Calculated properties

formula; space group; system; theory; remark; result; expt.
RbTa₂AsS₂; P6₃/mmc; -; r²SCAN+rVV10; -; V/N 19.5 Å³/atom; -
B1 magnesia; -; -; r2SCAN; -; E_form -2.97 eV/atom; formation enthalpy = -601.7 kJ/mol (NaCl type, 298 K)
CsPt₂Au; R-3m; (0001)-oriented surface; r2SCAN; -; electron work function 1.21 eV; -
YAuPb; F-43m; -; HSE06; -; theoretical band gap E_g 0.00 eV; -
H in Ir with 10000 ppm Ru at 480 °C and +0.75 GPa; -; -; VASP (PBEsol); positive pressure is hydrostatic tension; "migration barrier ΔE_m 0.507 eV; trap binding energy 0.0708 eV; log10 of the apparent solubility (Sieverts' constant) in mol/m³/Pa^0.5 -5.55; log₁₀ of the gas permeability in mol/(m·s·Pa^(1/2)) -15.50"; -
orthorhombic calcium hafnate; Pnma; -; DD-r²SCANH with spin-orbit coupling; -; theoretical band gap E_g 7.19 eV; -
Er3Pt2; C2/m; -; r2SCAN; -; V/N 23.6 Å³/atom; -
CuSi₂P₃; Imm2; -; HSE06; -; theoretical minimum direct band gap 0.26 eV; -